Formula; Symmetry; System; Functional; Remark; Result
AgCoCu2; #10; -; MACE-MPA-0 (machine-learned potential); -; "G_Hill 50.32 GPa; isotropic Young's modulus in the Voigt–Reuss–Hill (VRH) scheme 134.0 GPa; polycrystalline Poisson's ratio ν (Hill average) 0.331; longitudinal sound velocity v_l (polycrystalline) 4.677 km/s; isotropic aggregate V_S 2.350 km/s; Debye temperature derived from elastic moduli 330.4 K"
MoPtSi; #65; -; SevenNet-l3i5 (machine-learned potential); doubtful: it relaxed to a cell whose proportions differ from the given one's by over 8%; "G_Hill 52.13 GPa; isotropic Young's modulus in the Voigt–Reuss–Hill (VRH) scheme 144.9 GPa; polycrystalline Poisson's ratio ν (Hill average) 0.390; longitudinal sound velocity v_l (polycrystalline) 4.897 km/s; isotropic aggregate V_S 2.079 km/s; Debye temperature derived from elastic moduli 286.0 K"
Ni7Mg; Fm-3m; -; MACE-MPA-0 (machine-learned potential); -; "G_Hill 71.80 GPa; isotropic Young's modulus in the Voigt–Reuss–Hill (VRH) scheme 187.5 GPa; C11 210.3 GPa; C12 136.2 GPa; C44 111.6 GPa; polycrystalline Poisson's ratio ν (Hill average) 0.306"
AlGa2Ni4Y; #166; -; SevenNet-0 (machine-learned potential); -; "G_Hill 26.38 GPa; isotropic Young's modulus in the Voigt–Reuss–Hill (VRH) scheme 73.50 GPa; C11 180.7 GPa; C12 111.8 GPa; C13 83.59 GPa; C33 134.9 GPa"
Hg3Zn2Se2Te3; Imm2; -; PET-OMat-S (machine-learned potential); -; "G_Hill 16.67 GPa; isotropic Young's modulus in the Voigt–Reuss–Hill (VRH) scheme 43.99 GPa; polycrystalline Poisson's ratio ν (Hill average) 0.320; longitudinal sound velocity v_l (polycrystalline) 3.047 km/s; isotropic aggregate V_S 1.569 km/s; Debye temperature derived from elastic moduli 166.1 K"
CrCoFe6Pt2Ni6; Cm; -; PET-OMat-S (machine-learned potential); -; "G_Hill 79.64 GPa; isotropic Young's modulus in the Voigt–Reuss–Hill (VRH) scheme 206.5 GPa; polycrystalline Poisson's ratio ν (Hill average) 0.297; longitudinal sound velocity v_l (polycrystalline) 5.169 km/s; isotropic aggregate V_S 2.779 km/s; Debye temperature derived from elastic moduli 403.9 K"
CGaMoZr; #156; -; MACE-MPA-0 (machine-learned potential); -; "G_Hill 63.69 GPa; isotropic Young's modulus in the Voigt–Reuss–Hill (VRH) scheme 163.5 GPa; C11 211.2 GPa; C12 78.37 GPa; C13 93.50 GPa; C33 180.0 GPa"
Rh5TlAl4; P4/mmm; -; PET-OMat-S (machine-learned potential); -; "G_Hill 62.60 GPa; isotropic Young's modulus in the Voigt–Reuss–Hill (VRH) scheme 166.8 GPa; C11 289.7 GPa; C12 100.1 GPa; C13 108.3 GPa; C33 277.5 GPa"
CsGeBiCl6; P312; -; PET-OMAD-S (machine-learned potential); -; "G_Hill 4.05 GPa; isotropic Young's modulus in the Voigt–Reuss–Hill (VRH) scheme 10.94 GPa; C11 22.67 GPa; C12 14.10 GPa; C13 9.33 GPa; C33 11.52 GPa"
SnZr2; #194; cell parameters taken from Ti2Sn; hybrid DFT (HSE06); -; "G_Hill 110.1 GPa; isotropic Young's modulus in the Voigt–Reuss–Hill (VRH) scheme 286.6 GPa; C11 422.7 GPa; C12 205.9 GPa; C13 118.6 GPa; C33 439.1 GPa"
NiRu5W2; #38; -; MACE-MPA-0 (machine-learned potential); -; "G_Hill 136.0 GPa; isotropic Young's modulus in the Voigt–Reuss–Hill (VRH) scheme 359.8 GPa; polycrystalline Poisson's ratio ν (Hill average) 0.323; longitudinal sound velocity v_l (polycrystalline) 6.146 km/s; isotropic aggregate V_S 3.144 km/s; Debye temperature derived from elastic moduli 434.4 K"
CdMgS2Se2Zn2; #8; -; PET-OMat-S+D3(BJ) (machine-learned potential); -; "G_Hill 20.71 GPa; isotropic Young's modulus in the Voigt–Reuss–Hill (VRH) scheme 55.65 GPa; polycrystalline Poisson's ratio ν (Hill average) 0.344; longitudinal sound velocity v_l (polycrystalline) 4.451 km/s; isotropic aggregate V_S 2.172 km/s; Debye temperature derived from elastic moduli 254.9 K"
RhZr3; #223; cell parameters taken from Nb3Rh; PET-OMat-S (machine-learned potential); -; "G_Hill 40.26 GPa; isotropic Young's modulus in the Voigt–Reuss–Hill (VRH) scheme 113.9 GPa; C11 335.0 GPa; C12 164.9 GPa; C44 23.13 GPa; polycrystalline Poisson's ratio ν (Hill average) 0.414"
Au3Mg; #139; -; SevenNet-0 (machine-learned potential); -; "G_Hill 8.75 GPa; isotropic Young's modulus in the Voigt–Reuss–Hill (VRH) scheme 25.57 GPa; C11 123.7 GPa; C12 101.8 GPa; C13 100.9 GPa; C33 127.0 GPa"
Cd5HfSc4; #123; -; MACE-MPA-0 (machine-learned potential); -; "G_Hill 31.56 GPa; isotropic Young's modulus in the Voigt–Reuss–Hill (VRH) scheme 82.51 GPa; C11 86.00 GPa; C12 64.92 GPa; C13 63.39 GPa; C33 85.93 GPa"
Zn5CdGeO8; Immm; -; MACE-MPA-0 (machine-learned potential); -; "G_Hill 33.57 GPa; isotropic Young's modulus in the Voigt–Reuss–Hill (VRH) scheme 93.32 GPa; polycrystalline Poisson's ratio ν (Hill average) 0.390; longitudinal sound velocity v_l (polycrystalline) 5.443 km/s; isotropic aggregate V_S 2.313 km/s; Debye temperature derived from elastic moduli 347.0 K"